Calculated properties

Formula, Case, Method, Remark, Result
F-terminated Ge(100)-(2×1) (one F per dimer atom), "etch step Br2(g) → Br (on a further Ge and a further Ge) + Br (on the site's own Ge), with the surface's Ge-Ge parted, and Ge-F formed (the first reaction of Br2 near the Ge-Ge back bond of (*Ge)2GeF2; once the site has reacted with 1 F2), 1.28 nm² supercell", RPBE//r2SCAN+rVV10, not checked against measurements, energy of adsorption before reaction (negative = favourable) 0.43 eV; product energy relative to the separated reactants -0.22 eV
(101) surface of α-cristobalite SiO₂ with 4.9 Q³ silanols per nm², "reaction O-SiMe(NMe2)2* + NH3 → O-SiMe(NH2)(NMe2)* + HNMe2 (co-reactant's ligand exchange; following O-H* + SiMe(NMe2)3 → O-SiMe(NMe2)2* + HNMe2; the grafted Si is bonded to one O of the surface), 1.63 nm² surface cell", rev-vdW-DF2//r2SCAN+rVV10, not checked against measurements, pre-reaction adsorption energy (negative = energetically favorable) -0.63 eV; ΔE from infinitely separated reactants to infinitely separated products 0.04 eV; E_rxn at the preferred site among those considered (non-interacting reactants to non-interacting products) -0.04 eV; E(adsorbed products before desorption) − E(separated reactants) -0.35 eV; E_des of the gas-phase product 0.39 eV
"F-covered Si₀.₅Ge₀.₅(100) surface (2×1, 1 F on each dimer atom)", "etch step (*Si)GeF3 + HF(g) → *SiH + GeF4(g) (HF breaking the last Ge-Si back bond; once the site has reacted with 2 F2), at the Ge that starts bonded to F at 1.70, F at 1.76, F at 1.76, F at 2.27 and Si at 2.37 Å, whose 2.37 Å bond breaks, 1.22 nm² cell", RPBE//r2SCAN+rVV10, not checked against measurements; one random arrangement of the alloy, energy of adsorption before reaction (negative = favourable) 0.10 eV
bare MgO(100) surface, "ligand transfer O* + NbCl5 → O-NbCl4* + Cl*, which hands Cl to a top Mg atom (originally bonded to 5 O), surface unit cell of 1.41 nm²", rev-vdW-DF2//r2SCAN+rVV10, not checked against measurements, "adsorption energy of the reactant in the initial state, negative when bound -2.29 eV"
pristine (111) facet of bixbyite-phase In₂O₃, "etch step *InF + HF(g) → *InF-F + H (on 1 O) (HF splitting its H-F bond; once the site has reacted with 1 HF), 1.78 nm² supercell", r2SCAN+rVV10, not checked against measurements, energy of adsorption before reaction (negative = favourable) -1.17 eV; product energy relative to the separated reactants -1.27 eV
otherwise hydrogen-terminated diamond(111), "reaction H(g) + SiH3* → SiH2* + H2(g) (abstraction by a radical) at a surface C atom, C-H at a neighbouring site, 0.88 nm² periodic surface cell", RPBE//r2SCAN+rVV10, not checked against measurements, "ΔE_ads before reaction (negative if bound) 0.09 eV; reaction energy after desorption of the gaseous product, relative to the separated reactants -0.89 eV; energy of reaction from isolated reactants to adsorbed products, before any product desorbs -0.88 eV; desorption energy of the gas-phase product -0.02 eV"
bare Rh(111), "reaction TaCl5 → TaCl4* + Cl* (dissociative adsorption), 0.99 nm² cell", r2SCAN+rVV10, not checked against measurements; r2SCAN+rVV10's magnetism here may be an artefact, "ΔE_ads before reaction (negative if bound) -3.54 eV; reaction energy from separated reactants to product -3.95 eV; reaction energy at the most stable site found, from separated reactants to product -4.05 eV"
"hydroxylated wurtzite ZnO(0001), with 5.6 bridging OH per nm²", "reaction OH* + N2H4 → NHNH2* + H2O (surface group's replacement), 1.08 nm² cell", HSE06-D3(BJ)//r2SCAN+rVV10, not checked against measurements; a more strongly bound state lies off this path; the polar slab has an unscreened field, ΔE_ads before reaction (negative if bound) -1.49 eV
β-Si3N4(0001) with 6.0 NH2 and 6.0 NH per nm², "reaction N-Ta(NtBu)(NEt2)2* + N2H4 → N-Ta(NtBu)(NEt2)(NHNH2)* + HNEt2 (co-reactant's ligand exchange; following N-H* + Ta(NtBu)(NEt2)3 → N-Ta(NtBu)(NEt2)2* + HNEt2; the grafted Ta is bonded to one NH of the surface), 1.50 nm² cell", r2SCAN+rVV10, not checked against measurements, pre-reaction adsorption energy (negative = energetically favorable) -0.60 eV; ΔE from infinitely separated reactants to infinitely separated products -0.31 eV; E(adsorbed products before desorption) − E(separated reactants) -0.10 eV
"hydroxylated HfO₂(1̄11) of the monoclinic phase, with 2.3 terminal and 2.3 bridging OH groups per nm²", "reaction O-H* + ZnCl2 → O-ZnCl* + HCl (first ligand exchange), 1.31 nm² surface cell", RPBE//r2SCAN+rVV10, not checked against measurements, pre-reaction adsorption energy (negative = energetically favorable) -0.86 eV; ΔE from infinitely separated reactants to infinitely separated products 1.15 eV; E_rxn at the preferred site among those considered (non-interacting reactants to non-interacting products) 0.65 eV; E(adsorbed products before desorption) − E(separated reactants) 1.16 eV; E_des of the gas-phase product 0.00 eV
H-terminated Si(110) (one H per surface Si atom), "etch step (*Si)(*SiH)2Si• + HBr(g) → (*Si)(*SiH)2SiBr + H(g) (the dangling bond taking Br from HBr), 1.25 nm² supercell", HSE06-D3(BJ)//r2SCAN+rVV10, not checked against measurements, energy of adsorption before reaction (negative = favourable) -0.32 eV; relative energy of the separated products (separated reactants = 0) 0.17 eV; ΔE_rxn from isolated reactants to adsorbed products (before desorption) 0.17 eV; desorption energy E_des of the volatile product 0.00 eV
bare rutile SnO2(110), "ligand transfer O* + Htfac → O-H* + tfac* (tfac = trifluoroacetylacetonate), which hands tfac to a top Sn atom (originally bonded to 5 O), 1.29 nm² cell", RPBE//r2SCAN+rVV10, not checked against measurements; sensitive to the slab's thickness, "adsorption energy of the reactant in the initial state, negative when bound 0.11 eV; reaction energy relative to the separated reactants -0.95 eV"
bare TiN(100) surface, "reaction WF6 → WF5* + F* (dissociative adsorption), surface cell area 1.16 nm²", RPBE//r2SCAN+rVV10, not checked against measurements; its electronic state is in doubt, ΔE_ads before reaction (negative if bound) -1.33 eV
LiF(100), "ligand transfer F* + HfCl4 → Cl* + HfFCl3, which hands Cl to a top Li atom (originally bonded to 5 F), 1.18 nm² cell", ωB97M-V//r2SCAN+rVV10, not checked against measurements, "adsorption energy of the reactant in the initial state, negative when bound -1.01 eV; ΔE_r from isolated reactants to desorbed products 0.06 eV"
adsorbate-free anatase TiO₂(101), "reaction ZrCl4 → ZrCl3* + Cl* (dissociative adsorption), 1.16 nm² surface cell", HSE06-D3(BJ)//r2SCAN+rVV10, not checked against measurements, "pre-reaction adsorption energy (negative = energetically favorable) -2.93 eV; reaction energy ΔE (separated reactants → product) -2.13 eV; reaction energy from the separated reactants to the product, at the best site found -2.39 eV"
"Au(111) surface, no adsorbates or surface termination groups", "reaction SiH2Cl2 → SiH2Cl* + Cl* (dissociative adsorption), surface cell area 1.16 nm²", RPBE//r2SCAN+rVV10, not checked against measurements, ΔE_ads before reaction (negative if bound) 0.35 eV; reaction energy from separated reactants to product 1.22 eV